Computed values

Compound; Symmetry; System; Theory; Remark; Result
a free-standing (100) film of 6 cation layers cut from polar orthorhombic (Pca21) ZrO2; -; polar axis c, 1×2 cell, bare, doped with 2 Sm for Zr and 1 O vacancy per 51 Å² cell, dopants in the outermost cation layer; LDA on r2SCAN+rVV10 geometries; "not checked against measurements; the doped film is only metastable"; "E_sol(Sm), bixbyite Sm2O3 consumed, monoclinic ZrO2 released -0.187 eV per Sm; doping-induced change in the vacuum level difference (dopant-side surface minus opposite surface) -1.33 eV"
gaseous WCl5(PMe3); -; name: pentachloro(trimethylphosphine)tungsten; binary-encounter-Bethe (BEB) theory on G0W0 levels//ωB97X-D3(BJ); not checked against measurements; "electron-impact total ionization cross section (TICS) at 10 eV 0.183 Å²; electron-impact total ionization cross section (TICS) at 12 eV 1.50 Å²; electron-impact total ionization cross section (TICS) at 15 eV 6.00 Å²; electron-impact total ionization cross section (TICS) at 20 eV 14.9 Å²; electron-impact total ionization cross section (TICS) at 30 eV 26.5 Å²; electron-impact total ionization cross section (TICS) at 50 eV 35.1 Å²"
clean Cu(111); -; "surface Cu atom (bonded to 9 Cu, and to Ga of the adsorbate; level with the adsorbate-free surface's top heavy atom; one of 2 alike) beside reacted GaI3 (split into GaI (on Cu) and 2 × I (on Cu)), areal coverage of 1.14 per square nanometer"; r2SCAN+rVV10; other products may be lower; "shortest Cu–Cu bond length 2.46 Å; longest Cu–Cu bond 2.54 Å; Cu–Ga(ads) bond length 2.49 Å"
a free-standing (011) film of 8 cation layers cut from polar orthorhombic (Pca21) Hf0.5Zr0.5O2; -; polar axis c, Hf and Zr in alternate planes, with 3 × (O replaced by 2 F) on each face per 37 Å² cell; PBEsol on r2SCAN+rVV10 geometries; not checked against measurements; E_vac(P+ face) − E_vac(P− face) -0.32 eV
amorphous InGaZnO4 (cooled at 3 K/ps); -; "O atom (bonded to 1 In, 2 Ga and 1 Zn; 3.07 Å from the defect) at interstitial H (charge +1; as a hydroxyl; nearest metals Ga at 2.5 Å, In at 2.7 Å, Ga at 2.9 Å, In at 3.1 Å and Zn at 3.1 Å)"; DFT-r2SCAN; "such values missed their lab check; a learned potential made the glass"; "electric quadrupole coupling constant C_Q of the O-17 nucleus -2.74 MHz; quadrupole asymmetry parameter η 0.68"
hafnium orthosilicate (HfSiO4); I41/amd; substitutional Mn impurity at the Hf site, overall spin moment 4 μB when the defect charge is -1, 5 μB when it is -2; DFT-HSE06; such values missed their lab check; "relaxation energy in charge state -1, from the equilibrium geometry of charge state -2 1.22 eV; Huang–Rhys factor for lattice relaxation after the charge-state change -2 → -1, evaluated in charge state -1 30; effective phonon energy at charge -1, -1/-2 configuration coordinate 33 meV; relaxation energy in charge state -2, from the equilibrium geometry of charge state -1 1.41 eV; Huang–Rhys factor for lattice relaxation after the charge-state change -1 → -2, evaluated in charge state -2 38; effective phonon energy at charge -2, -1/-2 configuration coordinate 32 meV"
the gas-phase ligand exchange NiCl2 + GeH4 → NiHCl + GeH3Cl; -; -; ωB97M-V//ωB97X-D3(BJ); "not checked against measurements; the saddle lies below the separated products"; ΔH‡ (298 K, triplet path, vs. separated reactants) 65.3 kJ mol⁻¹
Zn-doped GaSb (F-43m, 6.25% of Ga sites substituted, 1.1×10²¹ cm⁻³); -; non-SOC calculation, ordered array of charge-neutral dopants, undoped r2SCAN+rVV10 cell parameters; TASK on r2SCAN geometries; the same calculation in HSE06 missed its lab check; calculated Δ(E_C − E_V) on doping for the host-like band edges 0.016 eV
cubic yttria; -; Ca-N pair (Ca(Y)–N(O)), charge +2, spin 1, on the Y site with 6 O at a mean 2.28 Å, about C1 symmetry, nucleus: O with 4 Y at 2.28 to 2.31 Å, 2.89 Å from the atom with the most spin; DD-PBE0 on HSE06 geometries; -; "¹⁷O A_iso -2.59 MHz; anisotropic ¹⁷O hyperfine coupling constant b (A∥ = a + 2b) -2.23 MHz; electric quadrupole interaction constant eQV_zz/h of O-17 0.93 MHz; Voronoi spin population of the atom 0.023 electrons"
clean Ru(0001); -; band of the rock of CH3 bonded to Al (2 modes per cell) at the reacting site before the step AlMe2* → AlMe* + Me* (earlier: AlMe3 monomer dissociates at its bond to Me), computational cell 1.0 nm² in area; r2SCAN+rVV10; "not checked against measurements; one Me had left the Al atom beforehand, which the equation doesn't show; other bonds also changed, which the equation doesn't show"; infrared intensity per cell for polarization perpendicular to the surface 0.0 km/mol
Si0.5Ge0.5(100) with coadsorbed OH (on every dimer Si) and H (on every dimer Ge) in an alternating-side pattern along the row; -; etch step (*GeH)(*Si)2Si(OH) + HCl(g) → (*GeH)(*Si)2SiCl + H2O(g) (HCl replacing OH), silicon atom with starting bonds of 1.66 Å to oxygen, 2.35 and 2.36 Å to silicon and 2.47 Å to germanium, losing the 1.66 Å bond, 1.22 nm² simulation cell; r2SCAN+rVV10; one random arrangement of the alloy; Si–Cl distance of the newly created bond at the product geometry 2.09 Å
amorphous In-Zn-O with In:Zn = 1:2; -; In atom (bonded to 6 O at 2.12 to 2.43 Å), undefected host, quenched structure no. 7; r2SCAN with semicore states; "such values missed their lab check, which had only other elements; a learned potential made the glass"; C_Q(¹¹⁵In) 137 MHz